Calculated properties

According to r²SCAN+U+rVV10, CaVBr4 [C2/m] has a calculated smallest valence-to-conduction band separation at the same k-point of 3.10 eV. At the r2SCAN level, Na5ErMo4O16 [I41/a] (remark: 4f levels left out) shows a band-gap shift per unit pressure of -0.4 meV/GPa, a calculated dE_g/d ln V of 0.02 eV, a calculated a_V (lowest direct gap) of 0.02 eV and a bulk modulus B of 57.5 GPa. At the r²SCAN+U level, MnRuO4 [I41md] shows a compression modulus of 201 GPa. According to r2SCAN, PdCrO4 [I4_1md] has a density of states at the Fermi energy of 0.20 per eV per atom. According to r2SCAN, CsTl2AsO4 [Imm2] has a hole mass along the b-axis of 0.63 m₀, a hole effective mass along c of 1.8 m₀ and a hole effective mass along the a axis of 6.3 m₀. According to r2SCAN, Pd3Pt [I4/mmm] has a perceptual lightness L* of 88, an a* value of 1, a color parameter b* of 3 and a chroma C* of 4. At the r²SCAN+rVV10 level, ordered In0.75Al0.25Sb [I-42m] shows a band-gap shift per unit pressure of 134 meV/GPa, a calculated dE_g/d ln V of -6.58 eV, a calculated a_V (lowest direct gap) of -6.58 eV and a bulk modulus B of 48.9 GPa. According to r2SCAN, ordered Hf0.5Zr4.5In [P4/mmm] has a compression modulus of 98 GPa. According to r2SCAN, AgZn3 [P-6m2] has a bare intraband plasma frequency ħω_p of 8.24 eV, a minimum unscreened ħω_p over polarizations of 8.18 eV, a lowest volume plasmon energy E_p of 10.38 eV, a −ε_1/ε_2 at 633 nm of 0.62, a solar energy absorption of an opaque layer of 22 % and a light transmittance τ_v of a 10 nm layer of 15 %. According to r²SCAN shifted to the HSE06 gap, VIrCuGa [F-43m] has a refractive index in the long-wavelength limit of 5.64, an ε_inf of 31.8, an index of refraction at 589 nm of 3.03, a direct absorption onset at α = 1 μm⁻¹ of 1.12 eV, a calculated absorption threshold measured from the band-gap energy of 0.30 eV and a direct absorption onset at α = 10 μm⁻¹ of 1.15 eV. At the r2SCAN level, elemental iron (Fe) [Fd-3m] shows a bare intraband plasma frequency ħω_p of 5.29 eV, a lowest volume plasmon energy E_p of 9.18 eV, a −ε_1/ε_2 at 633 nm of 0.29, a solar energy absorption of an opaque layer of 39 %, a light transmittance τ_v of a 10 nm layer of 25 % and a mean imaginary dielectric constant ε₂ due to interband transitions at wavelengths of 800 to 2500 nm of 29. Measurements on Fe (Im-3m) find a plasma energy of 3.94 eV (from infrared Drude fit, optical). At the r²SCAN+U level, MgTi11O20 [Pm] shows an effective density of states at the valence band edge at 300 K of 4.9e+20 cm⁻³, a splitting between the top valence band and the next same-spin band of 0.02 eV and a depth of the opposite-spin valence-band top below the VBM of 0.18 eV. According to r2SCAN, CaNi2Si3 [Cmcm] has a bare intraband plasma frequency ħω_p of 2.36 eV, a minimum unscreened ħω_p over polarizations of 1.95 eV, a lowest volume plasmon energy E_p of 17.12 eV, a solar energy absorption of an opaque layer of 44 %, a light transmittance τ_v of a 10 nm layer of 24 % and a hyperbolic spectral bandwidth Δ(ħω) of 0.00 eV. At the r2SCAN level, RuRh3 [P4/mmm] shows an electric field gradient V_zz at Ru of -0.95 ×10²¹ V/m², a η of the EFG at Ru of 0.00, an absolute value of eQV_zz/h at the ruthenium nucleus of 10.6 MHz and a highest ν_NQR(Ru) of 3.18 MHz. At the r2SCAN level, LaYPd2As2 [P-3m1] shows a bare intraband plasma frequency ħω_p of 1.62 eV, a minimum unscreened ħω_p over polarizations of 1.31 eV, a lowest volume plasmon energy E_p of 13.75 eV, a solar energy absorption of an opaque layer of 54 %, a light transmittance τ_v of a 10 nm layer of 25 % and a hyperbolic spectral bandwidth Δ(ħω) of 0.00 eV. At the r2SCAN level, ZrTi2Al [P4/mmm] shows a density of states at the Fermi energy of 0.55 per eV per atom.